{"formula": "lutetium scandium sulfide LuScS3", "sg": "R3c, No. 161", "xc": "the Bethe-Salpeter equation (on r²SCAN's bands)", "E_b^BSE (lowest singlet exciton) [eV]": 0.211, "energy of the first bright exciton relative to the lowest singlet exciton [meV]": 0.000, "first bright exciton's total oscillator strength [per nm³]": 0.74, "polarization-maximized oscillator strength of the lowest bright excitonic transition [per nm³]": 2.2, "E(S_1) − E(T_1) [meV]": 32.9}
{"formula": "sodium zirconium telluride NaZr2Te3", "sg": "R3m, No. 160", "xc": "r2SCAN meta-GGA", "remark": "the magnetic order is undecided", "net magnetization [μ_B/atom]": 0.05}